Calculations on YSc3O6 [Ia-3] with r2SCAN yield a position of the strongest infrared absorption band of 399 1/cm, a highest infrared intensity among the vibrational modes of 2525 km/mol, an IR intensity summed over all modes of 10279 km/mol and a largest ωLO among the polar modes of 702 1/cm.
With r²SCAN+rVV10 and r²SCAN, we obtain for Pb2O3 [#63] a position of the strongest infrared absorption band of 248 1/cm, a highest infrared intensity among the vibrational modes of 1096 km/mol, an IR intensity summed over all modes of 4298 km/mol and a largest ωLO among the polar modes of 560 1/cm.
With r2SCAN, we obtain for Te2SO4F6 [#19] a position of the strongest infrared absorption band of 1086 1/cm, a highest infrared intensity among the vibrational modes of 1559 km/mol, an IR intensity summed over all modes of 7732 km/mol and a largest ωLO among the polar modes of 1157 1/cm.
With r²SCAN+U and HSE06, we obtain for stibivanite (VSb2O5) [C2/c] a position of the strongest infrared absorption band of 518 1/cm, a highest infrared intensity among the vibrational modes of 1286 km/mol, an IR intensity summed over all modes of 6473 km/mol and a largest ωLO among the polar modes of 1024 1/cm.
With r2SCAN, we obtain for Bi6ZrO8(PO4)2 [#5] a position of the strongest infrared absorption band of 890 1/cm, a highest infrared intensity among the vibrational modes of 2878 km/mol, an IR intensity summed over all modes of 26726 km/mol and a largest ωLO among the polar modes of 1164 1/cm.
Calculations on Pb2HgO2Cl2 [#12] with r²SCAN+rVV10 and r²SCAN yield a position of the strongest infrared absorption band of 284 1/cm, a highest infrared intensity among the vibrational modes of 737 km/mol, an IR intensity summed over all modes of 3112 km/mol and a largest ωLO among the polar modes of 604 1/cm.
With r2SCAN, we obtain for Zn4SeS3 [#160] a position of the strongest infrared absorption band of 265 1/cm, a highest infrared intensity among the vibrational modes of 1053 km/mol, an IR intensity summed over all modes of 2003 km/mol and a largest ωLO among the polar modes of 338 1/cm.
Calculations on HfSnF6 [#225] with r2SCAN yield a position of the strongest infrared absorption band of 382 1/cm, a highest infrared intensity among the vibrational modes of 3206 km/mol, an IR intensity summed over all modes of 4074 km/mol and a largest ωLO among the polar modes of 553 1/cm.
With r2SCAN, we obtain for Cu2CdSiTeSe3 [#8] a position of the strongest infrared absorption band of 393 1/cm, a highest infrared intensity among the vibrational modes of 342 km/mol, an IR intensity summed over all modes of 1398 km/mol and a largest ωLO among the polar modes of 405 1/cm.
With r2SCAN, we obtain for ZnS [#156] a position of the strongest infrared absorption band of 274 1/cm, a highest infrared intensity among the vibrational modes of 344 km/mol, an IR intensity summed over all modes of 535 km/mol and a largest ωLO among the polar modes of 343 1/cm. Measurements on ZnS (β, F-43m) find a zone-centre LO phonon of 352 cm⁻¹.
Calculations on Mn(SO2)2(AsF6)2 [#43] with r²SCAN+U and HSE06 yield a position of the strongest infrared absorption band of 1326 1/cm, a highest infrared intensity among the vibrational modes of 392 km/mol, an IR intensity summed over all modes of 4818 km/mol and a largest ωLO among the polar modes of 1338 1/cm.
Calculations on CoGa2O4 [#74] with r²SCAN+U and PBEsol+U yield a position of the strongest infrared absorption band of 375 1/cm, a highest infrared intensity among the vibrational modes of 911 km/mol, an IR intensity summed over all modes of 4341 km/mol and a largest ωLO among the polar modes of 704 1/cm.